r²SCAN predicts that MgZnO2 (Pmc21) with Ge replacing 12.5% of the Mg atoms, i.e. 2.6×10²¹ Ge atoms per cm³ (neutral dopants arranged periodically in an ordered alloy, fixed undoped r2SCAN cell, without spin-orbit interaction) (remark: not checked against measurements; the host is distorted throughout the cell; the valence band edge is ill-defined) has a computed mean Ge s-like gap-state energy above the VB edge of 1.34 eV, a computed Ge-s impurity band bottom relative to E_V of 1.13 eV, a computed Ge s in-gap band maximum above the valence-band maximum of 1.46 eV, a filling of the Ge s level in the gap of 100 % and a share on Ge of the Ge s level in the gap of 30 %.